Simulation summary

Calculations on Cr(C2H4O7P2)(H2O)4⁻ (aq) (octahedral, quartet, ligand bound by 2 phosphoryl O, protonated at alcohol O; ligand, in any protonation state: 1-hydroxyethane-1,1-diphosphonate) with ωB97M-V/SMD//B3LYP-D4 with 12 explicit outer waters yield a combined IAO charge of all outer-sphere H2O molecules of -0.06 e.

With ωB97M-V/SMD//B3LYP-D4 with 12 explicit outer waters, we obtain for [Pb(SO4)(H2O)3] in water (seesaw, singlet, ligand bound by 1 sulfuryl O; ligand, in any protonation state: sulfate) a combined IAO charge of all outer-sphere H2O molecules of -0.05 e.

Calculations on [Ru(C2H2O2S)(H2O)4]⁺ in aqueous solution (octahedral, doublet, ligand bound by 1 carboxyl O and 1 thiol S; ligand, in any protonation state: thioglycolate) with ωB97M-V/SMD//B3LYP-D4 with 12 explicit outer waters yield a combined IAO charge of all outer-sphere H2O molecules of 0.37 e.

With ωB97M-V/SMD//B3LYP-D4 with 12 explicit outer waters, we obtain for [Zr(C2H4NO2)(OH)3(H2O)] in water (octahedral, singlet, ligand bound by 1 amine N and 1 carboxyl O; ligand, in any protonation state: glycinate) a combined IAO charge of all outer-sphere H2O molecules of -0.10 e.

Calculations on [Ti(C2H4NO2)(OH)3(H2O)] in water (octahedral, singlet, ligand bound by 1 amine N and 1 carboxyl O; ligand, in any protonation state: glycinate) with ωB97M-V/SMD//B3LYP-D4 with 12 explicit outer waters yield a combined IAO charge of all outer-sphere H2O molecules of 0.06 e.

With ωB97M-V/SMD//B3LYP-D4 with 12 explicit outer waters, we obtain for [ZnI(H2O)5]⁺ in aqueous solution (octahedral, S = 0) a combined IAO charge of all outer-sphere H2O molecules of 0.42 e.

Calculations on aqueous [MoO2(HPO4)(OH)(H2O)2]⁻ (octahedral, singlet, ligand bound by 1 phosphoryl O, protonated at phosphoryl O; ligand, in any protonation state: phosphate) with ωB97M-V/SMD//B3LYP-D4 with 12 explicit outer waters yield a combined IAO charge of all outer-sphere H2O molecules of -0.08 e.

Calculations on Au(C2H3N3)(OH)(H2O)2²⁺ (aq) (square planar, singlet, ligand bound by 1 ring N, protonated at ring N; ligand, in any protonation state: 1,2,4-triazole) with ωB97M-V/SMD//B3LYP-D4 with 12 explicit outer waters yield a combined IAO charge of all outer-sphere H2O molecules of 0.61 e.

With ωB97M-V/SMD//B3LYP-D4 with 12 explicit outer waters, we obtain for Ru(CN)(H2O)5²⁺ (aq) (octahedral, doublet, ligand bound by 1 C; ligand, in any protonation state: cyanide) a combined IAO charge of all outer-sphere H2O molecules of 0.84 e.

With ωB97M-V/SMD//B3LYP-D4 with 12 explicit outer waters, we obtain for [Ti(C2H5O2)(OH)3] in water (trigonal bipyramidal, singlet, ligand bound by 1 alcohol O and 1 alcohol OH, protonated at coordinated alcohol O; ligand, in any protonation state: ethylene glycol) a combined IAO charge of all outer-sphere H2O molecules of 0.05 e.

With ωB97M-V/SMD//B3LYP-D4 with 12 explicit outer waters, we obtain for Si(C6H4O2)(OH)3⁻ (aq) (trigonal bipyramidal, singlet, ligand bound by 2 phenolic O; ligand, in any protonation state: catecholate) a combined IAO charge of all outer-sphere H2O molecules of -0.29 e.

With ωB97M-V/SMD//B3LYP-D4 with 12 explicit outer waters, we obtain for [Fe(C6H5N3)(H2O)5]3+ in water (octahedral, sextet, ligand bound by 1 ring N, protonated at ring N; ligand, in any protonation state: benzotriazole) a combined IAO charge of all outer-sphere H2O molecules of 0.93 e.